According to ωB97M-V/SMD//B3LYP-D4, the first intermediate in the aqueous cleavage of the In-O bond of In(OH)2(H2O)-OSi(OH)3 (a cluster model of a silicate of In) by HF with H3O⁺ (3 further explicit waters, etchant at 1 mol/L, its parts already together, a path on which the metal first binds the new group; at this point: with the bond whole and a new group other than water on the metal) has a In-O Wiberg bond order (bond to the leaving group) of 0.41, an intrinsic atomic orbital charge on the central In of 1.65 e, an intrinsic atomic orbital charge on the leaving O of -1.04 e and a In-F Wiberg bond order (new bond) of 0.46.